Task: estimate the r2SCAN result for the O interstitial at SiO2/polar Al0.25Ga0.75N interfaces (0.4 Å into the amorphous SiO2 from interface 2, the N face, (000-1), of Al0.25Ga0.75N against SiO2, bonded to 1 N + 1 Si at charge +1, bonded to 1 Al + 1 Ga + 1 Si at charge -2) (remark: one site in one model; a metastable level in HSE06; not converged with the cell's size; the same calculation in HSE06 missed its lab check).
Answer: ε(-1/-2) − E_VBM, Al0.25Ga0.75N 2.18 eV

Q: What does HISS give for Si substituted for the threefold-coordinated Al of a dangling bond backed by three N, near the interface of Si3N4 with the polar faces of Al0.25Ga0.75N (0.7 Å deep in Al0.25Ga0.75N, measured from interface 1, its cation face (0001) adjoining Si3N4) (remark: one site in one model; the same calculation in HSE06 missed its lab check)?
A: The ε(+1/0) − E_VBM, Al0.25Ga0.75N is 3.06 eV.

Task: estimate the HISS result for O on N's site with added H near the interface of Al2O3 on Al0.25Ga0.75N(0001) (interface 1 (Al2O3 on Ga-polar Al0.25Ga0.75N(0001)), 3.6 Å into the Al0.25Ga0.75N) (remark: one site in one model; the same calculation in HSE06 missed its lab check).
Answer: ε(+2/0) − E_VBM, Al0.25Ga0.75N 2.72 eV